{"compound": "GaN(10-10) surface without adsorbates", "system": "reaction MoO2Cl2 → MoO2Cl* + Cl* (dissociative adsorption), surface supercell of 0.99 nm²", "method": "r2SCAN+rVV10", "remark": "this method missed its lab check on barriers; a higher saddle may lie on the way; the saddle covers only a later part of the step; the saddle covers only part of the step; the saddle may be that of another motion", "reverse barrier height E_b,rev [eV]": 0.44}
{"compound": "zinc-blende ZnS(110) with H2S at 1:1 to the top-layer Zn, one third of it dissociated into SH and H", "system": "etch step *Zn + *SH + HF(g) + H2O(g) → *Zn-F + H2O(g) + H2S(g) (HF turning SH into H2S, with H2O as the proton's relay), cell area 1.22 nm²", "method": "HSE06-D3(BJ)//r2SCAN+rVV10", "remark": "not checked against measurements; a lower path may exist; the product is barely a minimum; the reference surface relaxed to a lower form", "E_a,rev (from the adsorbed products) [eV]": 0.00}
{"compound": "W(110) clean surface", "system": "reaction F* + SiMe3* → SiMe3F (ligand's removal by a reducing agent's fragment; following SiMe3F → SiMe3* + F*; the grafted Si is bonded to three W of the surface), surface supercell of 1.13 nm²", "method": "rev-vdW-DF2//r2SCAN+rVV10", "remark": "not checked against measurements; other bonds change too", "activation energy of the reverse reaction starting from the adsorbed products [eV]": 0.65}
{"compound": "an O vacancy near the interface of amorphous SiO2 on β-Ga2O3(-201)", "system": "1.7 Å into the β-Ga2O3 from interface 1, total charge +2, reaction: H in the O vacancy + H on a nearby anion → the vacancy + H2", "method": "r2SCAN meta-GGA", "remark": "one path at one site in one model; not checked against measurements", "back-reaction barrier, E_b,rev [eV]": 0.63}
{"compound": "regular Ga-O bond near the interface of Al2SiO5 on GaN(0001)", "system": "0.1 Å into the amorphous Al2SiO5 from interface 1, the Ga face, (0001), of GaN against Al2SiO5, total charge 0, reaction: Ga-O + H2 → Ga-H + H-O", "method": "HISS", "remark": "one path at one site in one model; the products have a lower arrangement; not checked against measurements", "back-reaction barrier, E_b,rev [eV]": 0.37, "energy of reaction (final minus initial state) [eV]": 0.84}
{"compound": "Si₂Ge≡Si• defect at a HfO2/SiO2 dielectric on Si0.75Ge0.25(001) pseudomorphic to Si", "system": "0.4 Å into the Si0.75Ge0.25 from interface 1, the upper (001) face of Si0.75Ge0.25 against SiO2, total charge 0, reaction: Si-H + H2O → Si-OH + H2", "method": "r2SCAN meta-GGA", "remark": "one path at one site in one model; more than one step, with one saddle converged; the products have a lower arrangement; not checked against measurements", "back-reaction barrier, E_b,rev [eV]": 1.47}
{"compound": "H-terminated Si(100)-(2×1), one H per dimer atom", "system": "etch step Cl(g) → Cl (on its neighbour Si), with the surface's Si-Si parted (the first reaction of Cl• near the Si-Si back bond of (*Si)2(*SiH)SiCl), cell area 1.18 nm²", "method": "r2SCAN+rVV10", "remark": "this method missed its lab check on barriers; a barrierless path may exist; another bond may react more easily; its electronic state is in doubt; semilocal DFT tends to lower or remove radicals' barriers; the etchant has already bound at the start; the path was followed in a higher electronic state; the saddle covers only part of the step; the saddle may be that of another motion", "transition-state energy relative to the final state, E_TS − E_FS [eV]": 0.26}
{"compound": "GaAs(110) terminated by one OH per top Ga and one H per top As", "system": "etch step *Ga + *AsH + HF(g) + NH3(g) → *Ga-F + *AsH-H + NH3(g) (HF splitting its H-F bond over Ga and AsH, with NH3 as the proton's relay), cell area 1.35 nm²", "method": "rev-vdW-DF2//r2SCAN+rVV10", "remark": "not checked against measurements; other bonds change too; the surface is metastable, as it has a lower form", "E_a,rev (from the adsorbed products) [eV]": 0.41}
{"compound": "α-cristobalite SiO2(101) surface with 4.9 single silanol groups/nm²", "system": "reaction Ta-O-H* + SiH(NMe2)3 → Ta-O-SiH(NMe2)2* + HNMe2 (next cycle's ligand exchange; following O-H* + TaCl5 → O-TaCl4* + HCl and then O-TaCl4* + H2O → O-TaCl3(OH)* + HCl and then O-TaCl3(OH)* + H2O → O-TaCl2(OH)2* + HCl and then O-TaCl2(OH)2* + H2O → O-TaCl(OH)3* + HCl and then O-TaCl(OH)3* + H2O → O-Ta(OH)4* + HCl; the grafted Ta is bonded to one O and one OH of the surface), simulation cell of area 1.63 nm²", "method": "RPBE//r2SCAN+rVV10", "remark": "r2SCAN+rVV10 missed its lab check on barriers; a barrierless path may exist; a higher saddle may lie on the way; the saddle covers only a later part of the step; the saddle covers only part of the step", "E_a,rev (from adsorbed products) [eV]": 0.81}
{"compound": "amorphous Si2N2O with 1.7 NH2, 3.4 OH and 3.4 NH per nm²", "system": "etch step (*O)SiF3 + HCl(g) → *OH + SiClF3(g) (HCl breaking the last Si-O back bond; once the site has reacted with 2 HF; the site also has a dative bond to *NH2), at the Si that starts bonded to F at 1.64, F at 1.64, F at 1.67, N at 1.75 and O at 1.77 Å, whose 1.77 Å bond breaks, 1.18 nm² cell", "method": "RPBE//r2SCAN+rVV10", "remark": "r2SCAN+rVV10 missed its lab check on barriers; a higher saddle may lie on the way; its edge-sharing tetrahedra may be unusually reactive; one patch of a glass that a learned potential made; one site of one small amorphous model; the by-product is still bonded; the reference surface relaxed to a lower form; the surface is metastable, as it has a lower form", "reverse barrier height measured from the adsorbed product state [eV]": 2.10}
{"compound": "F/H-terminated AlN(10-10) (one F per surface Al, one H per surface N)", "system": "etch step *Al + *NH2 + HBr(g) → *Al-Br + NH3(g) (HBr turning NH2 into NH3; once the site has reacted with 1 HBr), in-plane cell area of 0.93 nm²", "method": "RPBE//r2SCAN+rVV10", "remark": "not checked against measurements; a higher saddle may lie on the way; a lower path may exist; includes the relief of any strain from the step before; the reference surface relaxed to a lower form; the saddle covers only a later part of the step; the saddle covers only part of the step", "reverse barrier height measured from the adsorbed product state [eV]": 0.08}
{"compound": "a Ge dangling bond (backed by three O) near the interface of GeO2 on Ge(001)", "system": "3.7 Å into the amorphous GeO2 from interface 2, total charge 0, reaction: Ge-H + NH3 → Ge-NH2 + H2", "method": "r2SCAN+rVV10", "remark": "one path at one site in one model; the bonds that change differ from those named; more than one step, with one saddle converged; the products have a lower arrangement; not checked against measurements", "back-reaction barrier, E_b,rev [eV]": 0.97}
{"compound": "hydroxylated m-HfO2(-111) with 2.3 terminal and 2.3 bridging OH groups per nm²", "system": "reaction O-H* + SiPh(OMe)3 → O-SiPh(OMe)2* + MeOH (first ligand exchange), surface supercell of 1.31 nm²", "method": "HSE06-D3(BJ)//r2SCAN+rVV10", "remark": "r2SCAN+rVV10 missed its lab check on barriers; a higher saddle may lie on the way; the saddle covers only a later part of the step; the saddle covers only part of the step", "activation energy of the reverse reaction starting from the adsorbed products [eV]": 1.62}
{"compound": "La2O3 (0001) (hexagonal, hydroxylated, 10.0 OH/nm²)", "system": "reaction O-AlMeCl* + H2O → O-AlCl(OH)* + CH4 (co-reactant's ligand exchange; following O-H* + AlMe2Cl → O-AlMeCl* + CH4; the grafted Al is bonded to one O and one OH of the surface), surface supercell of 1.20 nm²", "method": "r2SCAN+rVV10", "remark": "this method missed its lab check on barriers; a higher saddle may lie on the way; the barrier may be largely the molecule's release from another site; the saddle covers only a later part of the step; the saddle covers only part of the step", "activation energy of the reverse reaction starting from the adsorbed products [eV]": 2.03}
{"compound": "regular Si-N bond close to the interface between nitrided SiO2 and polar-face 4H-SiC", "system": "0.3 Å into the amorphous SiO2 from interface 1, the Si face, (0001), of 4H-SiC against nitrided SiO2, total charge 0, reaction: Si-N + HF → Si-F + H-N", "method": "RPBE", "remark": "one path at one site in one model; an end point may not be fully relaxed; more than one step, with one saddle converged; not checked against measurements", "back-reaction barrier, E_b,rev [eV]": 0.63}
{"compound": "•Si≡Si3 defect near the HfO2/Si(001) interface", "system": "0.7 Å into the Si from interface 2, the lower (001) face of Si against HfO2, total charge 0, reaction: Si• + HF → Si-F + H", "method": "HSE06 hybrid DFT", "remark": "one path at one site in one model; the released atom ends up bonded, not free; more than one step, with one saddle converged; a carrier stays in the bands, so the reacting atoms have another charge; not checked against measurements", "back-reaction barrier, E_b,rev [eV]": 1.10}
{"compound": "Ga dangling bond back-bonded to three N atoms near the interface of SiO2 on the polar faces of Al0.25Ga0.75N", "system": "0.6 Å into the Al0.25Ga0.75N from interface 1, the metal face, (0001), of Al0.25Ga0.75N against SiO2, total charge 0, reaction: among the atoms of Ga• + HF, a step that breaks F-H and forms Al-F and O-H", "method": "r2SCAN meta-GGA", "remark": "one path at one site in one model; a more direct path may be much lower; an end point may not be fully relaxed; a doubtful saddle; no saddle lies above both ends; more than one step, with one saddle converged; the path dips below its end; not checked against measurements", "back-reaction barrier, E_b,rev [eV]": 1.08}
{"compound": "pristine α-Al2O3(0001)", "system": "ligand transfer O* + COCl2 → O-COCl* + Cl*, which hands Cl to a top Al atom (originally bonded to 3 O), cell area 1.37 nm²", "method": "ωB97M-V//r2SCAN+rVV10", "remark": "not checked against measurements; includes a rearrangement of the surface; the barrier may be largely the molecule's release from another site", "transition-state energy relative to the final state, E_TS − E_FS [eV]": 2.37}
{"compound": "otherwise adsorbate-free InN(10-10) surface", "system": "reaction Mg(C5H5)2(g) + NH2* → NH(MgC5H5)* + C5H6(g) (exchange with a surface group; the two bonds swap partners) at a surface In atom, adjacent N-H group, surface supercell of 1.61 nm²", "method": "r2SCAN+rVV10", "remark": "not checked against measurements; a higher saddle may lie on the way; a lower path may exist; the saddle covers only a later part of the step; the saddle covers only part of the step; the surface rearranged as it relaxed", "activation energy of the reverse reaction starting from the adsorbed products [eV]": 1.32}
{"compound": "a Si dangling bond (backed by three O) near the interface of SiO2 on Si0.5Ge0.5(001) strained to Si", "system": "3.6 Å into the amorphous SiO2 from interface 2, total charge 0, reaction: Si-H + HF → Si-F + H2", "method": "r2SCAN+rVV10", "remark": "one path at one site in one model; not checked against measurements", "back-reaction barrier, E_b,rev [eV]": 2.61}
{"compound": "clean AlAs(110)", "system": "reaction Mg (adatom) + Al (top layer) → Mg (top layer) + Al (adatom) (an adatom's exchange into the top layer), 1.36 nm² cell", "method": "HSE06-D3(BJ)//r2SCAN+rVV10", "remark": "not checked against measurements", "reverse barrier height E_b,rev [eV]": 1.46}
{"compound": "vacant O site near the boundary between HfO2 and GaN(0001)", "system": "0.8 Å into the amorphous HfO2 from interface 1, the Ga face, (0001), of GaN against HfO2, total charge +1, reaction: H in the O vacancy → the vacancy + H on a nearby anion", "method": "HISS", "remark": "one path at one site in one model; the products have a lower arrangement; not checked against measurements", "back-reaction barrier, E_b,rev [eV]": 0.83, "energy of reaction (final minus initial state) [eV]": 1.42}
{"compound": "(100) face of MgO with no preadsorbed species", "system": "etch step SF4(g) → F (on 1 Mg) + SF3 (on 2 Mg and 1 O), with the surface's Mg-O parted (SF4 breaking its S-F bond), in-plane cell area of 1.41 nm²", "method": "rev-vdW-DF2//r2SCAN+rVV10", "remark": "not checked against measurements; a barrierless path may exist; the path starts from an adduct; the saddle covers only a later part of the step; the saddle covers only part of the step", "back-reaction barrier [eV]": 0.10}
{"compound": "otherwise H-passivated Ge(001)-2×1 surface", "system": "reaction SiH2Cl* + H* → SiH2* + HCl(g) (elimination from an adsorbed fragment; the group's Cl leaves with the other site's H) at the two atoms of one dimer (Ge-SiH2Cl and Ge-H), surface supercell of 2.56 nm²", "method": "r2SCAN+rVV10", "remark": "not checked against measurements; a lower path may exist; the path's product lies well above the lowest", "activation energy of the reverse reaction starting from the adsorbed products [eV]": 0.28}
{"compound": "an As dangling bond (backed by two Ga and one As) near the interface of Al2O3 on As-terminated GaAs(001)", "system": "1.6 Å into the GaAs from interface 2, the lower As-terminated (001) face of GaAs against Al2O3, total charge 0, reaction: As-H + H′2 → As-H′ + HH′", "method": "HSE06 hybrid DFT", "remark": "one path at one site in one model; an end point may not be fully relaxed; more than one step, with one saddle converged; the path dips below its end; not checked against measurements", "back-reaction barrier, E_b,rev [eV]": 0.83}
{"compound": "a Si dangling bond (backed by two Si and one O) near the interface of Al2O3 on Si(001)", "system": "0.6 Å into the Si from interface 2, the lower (001) face of Si against Al2O3, total charge 0, reaction: Si• + NH3 → Si-NH2 + H", "method": "r2SCAN+rVV10", "remark": "one path at one site in one model; the bonds that change differ from those named; the released atom ends up bonded, not free; not checked against measurements", "back-reaction barrier, E_b,rev [eV]": 1.01}
{"compound": "Si₂Ge-back-bonded Ge dangling bond near the interface of SiO2 with strain-free Si0.25Ge0.75(001)", "system": "0.9 Å into the Si0.25Ge0.75 from interface 1, total charge 0, reaction: Ge-H + H′2 → Ge-H′ + HH′", "method": "HSE06 hybrid DFT", "remark": "one path at one site in one model; the products have a lower arrangement; this method missed its lab check", "back-reaction barrier, E_b,rev [eV]": 2.32, "energy of reaction (final minus initial state) [eV]": 0.70}
{"compound": "•Ge≡Ge3 defect near the SiO2/Ge(001) interface", "system": "1.1 Å into the Ge from interface 2, total charge 0, reaction: Ge-H → bare Ge + H in a nearby bond", "method": "r2SCAN meta-GGA", "remark": "one path at one site in one model; the products have a lower arrangement; not checked against measurements", "back-reaction barrier, E_b,rev [eV]": 0.58, "energy of reaction (final minus initial state) [eV]": 1.33}
{"compound": "a-Si3N4 with 4.3 NH2/nm² and 4.3 NH/nm²", "system": "etch step (*N)2(*NH)SiF + HF(g) + HF(g) → (*N)2SiF2 + *NH2 + HF(g) (HF breaking the Si-N back bond (to *NH), with a second HF as the proton's relay), Si center, neighbors before reaction F (1.61 Å), N (1.70 Å), N (1.78 Å) and N (1.82 Å), scission of the 1.70 Å bond, 1.16 nm² cell", "method": "rev-vdW-DF2//r2SCAN+rVV10", "remark": "r2SCAN+rVV10 missed its lab check on barriers; a higher saddle may lie on the way; its edge-sharing tetrahedra may be unusually reactive; one patch of a glass that a learned potential made; one site of one small amorphous model; the path runs on past a lower adduct; the saddle covers only a later part of the step; the saddle covers only part of the step; the surface is metastable, as it has a lower form", "activation energy E_a of the reverse reaction from an intermediate [eV]": 0.36}
{"compound": "threefold-coordinated Si atom with one dangling bond and three O neighbours, near the interface between SiO2 and Si0.75Ge0.25(110) strained to the Si lattice", "system": "4.3 Å into the amorphous SiO2 from interface 2, total charge 0, reaction: Si• + H2S → Si-SH + H", "method": "LC-ωPBE", "remark": "one path at one site in one model; the bonds that change differ from those named; only one step of a longer route, starting from an intermediate; not checked against measurements", "back-reaction barrier, E_b,rev [eV]": 0.67}
{"compound": "normal Si–O bond close to the interface of nitrided SiO2 on Si(001)", "system": "0.9 Å into the amorphous SiO2 from interface 1, total charge 0, reaction: among the atoms of Si-O + H2O, a step that breaks O-H and forms Si-O and O-H", "method": "r2SCAN meta-GGA", "remark": "one path at one site in one model; a more direct path may be much lower; a higher saddle may be missing; not checked against measurements", "back-reaction barrier, E_b,rev [eV]": 0.52}
{"compound": "As_2O≡Ga• near Al2O3 on cation-terminated In0.5Ga0.5As(001)", "system": "0.5 Å into the In0.5Ga0.5As from interface 2, the lower cation-terminated (001) face of In0.5Ga0.5As against Al2O3, total charge 0, reaction: among the atoms of Ga-H + H′2, a step that breaks In-H and H-H and forms Ga-H, In-O and H-H", "method": "r2SCAN meta-GGA", "remark": "one path at one site in one model; a more direct path may be much lower; not checked against measurements", "back-reaction barrier, E_b,rev [eV]": 0.72}